Within DFT (r2SCAN), Hf<sub>6</sub>NiGa<sub>2</sub> (P-62m) (uniaxial strain ε = -1% along [0001]) (remark: doubtful) is found to have an energy relative to the unstrained structure of 1.136 meV per atom.

Hf<sub>3</sub>Zr<sub>3</sub>GaBi<sub>2</sub> (P-62m) (under biaxial strain of +4.5% in the (11-20) plane, other dimensions fixed) was studied in DFT (r2SCAN) (remark: doubtful), where its energy relative to the unstrained structure equals 62.04 meV per atom.

guanajuatite (dibismuth triselenide) (+2.25% [010]/[001] shear strain) was studied in GFN1-xTB (tight binding) (remark: doubtful: it relaxed to a cell whose proportions differ from the given one's by over 8%), where its energy relative to the unstrained structure equals 1.758 meV per atom and its shearing stress equals 0.988 GPa.

NaCa<sub>2</sub>Ga<sub>4</sub> (Immm) (-1.5% isotropic strain within the (100) plane) was studied in MACE-MPA-0 (machine-learned potential) (remark: doubtful: it relaxed to a cell whose proportions differ from the given one's by over 8%), where its energy relative to the unstrained structure equals 1.969 meV per atom and its avg. in-plane stress (+ = tension) equals -0.854 GPa.

Within DFT (PBEsol), Sn<sub>4</sub>Pb<sub>2</sub>STe<sub>5</sub> (P3m1) (uniaxial ε_[11-20] = +3%, ε<sub>⊥</sub> = 0) is found to have an energy relative to the unstrained structure of 5.853 meV per atom and a stress along the uniaxial loading direction (positive for tension) of 2.058 GPa.

Within MACE-MPA-0 (machine-learned potential), Ti2Co3NiAl10 (Amm2) (+0.8% uniaxial strain along [010]) is found to have an energy relative to the unstrained structure of 0.537 meV per atom and a stress along the uniaxial loading direction (positive for tension) of 1.542 GPa.

Within CHGNet 0.3.0 (machine-learned potential), Y3PdNiCuSi3 (P-6) (+2.4% biaxial strain in the (0001) plane) is found to have an energy relative to the unstrained structure of 3.783 meV per atom and an avg. in-plane stress (+ = tension) of 1.254 GPa.

Within DFT (r2SCAN), NaSbS<sub>2</sub> (sodium metathioantimonite) (C2/m) (+1.5% isotropic strain within the (001) plane) (remark: doubtful) is found to have an energy relative to the unstrained structure of 2.763 meV per atom.

Within CHGNet 0.3.0 (machine-learned potential), WO<sub>3</sub> (tungstia) (P-42<sub>1</sub>m) (+1.5% [110]/[001] shear strain) is found to have an energy relative to the unstrained structure of 0.491 meV per atom and a shearing stress of 0.720 GPa.

Cs<sub>2</sub>SiS<sub>3</sub> (C2/m) (uniaxial strain ε = +1% along [100]) was studied in DFT (r2SCAN), where its energy relative to the unstrained structure equals 0.197 meV per atom and its stress along the uniaxial loading direction (positive for tension) equals 0.234 GPa.

Within MACE-MPA-0 (machine-learned potential), AgAu<sub>5</sub>In<sub>4</sub>Sb<sub>4</sub> (P-1) (+0.5% isotropic strain within the (100) plane) is found to have an energy relative to the unstrained structure of 0.209 meV per atom and an avg. in-plane stress (+ = tension) of 0.290 GPa.

Sn<sub>2</sub>PtTe<sub>6</sub> (P-3m1) (-2.4% isotropic strain within the (10-10) plane) was studied in rev-vdW-DF2 (remark: doubtful), where its energy relative to the unstrained structure equals 7.438 meV per atom.

ScZn3AlO6 (R3m) (-2.25% biaxial strain in the (11-20) plane, other dimensions held) was studied in SevenNet-0 (machine-learned potential), where its energy relative to the unstrained structure equals 13.28 meV per atom and its avg. in-plane stress (+ = tension) equals -8.482 GPa.

Within DFT (PBEsol), MgSn<sub>2</sub>As<sub>2</sub> (Cmc2<sub>1</sub>) (uniaxial strain ε = +2% along [100]) (remark: doubtful) is found to have an energy relative to the unstrained structure of 1.507 meV per atom.

Ga<sub>2</sub>Se<sub>2</sub>Te (I4<sub>1</sub>md) (+0.75% isotropic strain within the (001) plane) was studied in MACE-MPA-0 (machine-learned potential), where its energy relative to the unstrained structure equals 0.564 meV per atom and its avg. in-plane stress (+ = tension) equals 0.395 GPa.

Y<sub>2</sub>AuPd<sub>3</sub> (P4mm) (uniaxial strain ε = +1.5% along [100]) was studied in DFT (PBEsol), where its energy relative to the unstrained structure equals 0.802 meV per atom and its stress along the uniaxial loading direction (positive for tension) equals 0.905 GPa.

Within rigid-ion Morse (force field), ZrGeO4 (I41/a) (-1% biaxial strain in the (001) plane) is found to have an energy relative to the unstrained structure of 4.088 meV per atom and an avg. in-plane stress (+ = tension) of -6.329 GPa.

Within SevenNet-l3i5 (machine-learned potential), CaCuFeGe2 (I-4m2) (-2.4% biaxial strain in the (001) plane) (remark: not the ground state) is found to have an energy relative to the unstrained structure of 6.659 meV per atom and an avg. in-plane stress (+ = tension) of -2.646 GPa.

Within MACE-MPA-0 (machine-learned potential), Ti<sub>4</sub>MoCu<sub>3</sub> (P4/mmm) (uniaxial strain ε = -0.8% along [100]) is found to have an energy relative to the unstrained structure of 0.267 meV per atom and a stress along the uniaxial loading direction (positive for tension) of -0.706 GPa.

Within GFN1-xTB (tight binding), anatase titanium(IV) oxide (I4<sub>1</sub>/amd) (+1.5% [001]/[110] shear strain) is found to have an energy relative to the unstrained structure of 0.268 meV per atom and a shearing stress of 0.607 GPa.

Ti<sub>2</sub>PtNiSi<sub>2</sub> (R3m) (uniaxial ε_[11-20] = +2.4%, ε<sub>⊥</sub> = 0) was studied in LAK, where its energy relative to the unstrained structure equals 7.934 meV per atom and its stress along the uniaxial loading direction (positive for tension) equals 6.405 GPa.

Within CHGNet 0.3.0 (machine-learned potential), Ni<sub>7</sub>PtSn<sub>8</sub> (P-3m1) (uniaxial ε_[1-100] = -2.25%, ε<sub>⊥</sub> = 0) is found to have an energy relative to the unstrained structure of 3.051 meV per atom and a stress along the uniaxial loading direction (positive for tension) of -2.464 GPa.

Zr<sub>4</sub>HfSiN<sub>2</sub> (P-6m2) (+1.2% isotropic strain within the (0001) plane) was studied in MACE-MPA-0 (machine-learned potential), where its energy relative to the unstrained structure equals 3.839 meV per atom and its avg. in-plane stress (+ = tension) equals 3.056 GPa.

Within WC, Mg3Hg2STe4 (R3m) (+2% uniaxial strain along [1-100]) is found to have an energy relative to the unstrained structure of 1.527 meV per atom and a stress along the uniaxial loading direction (positive for tension) of 0.799 GPa.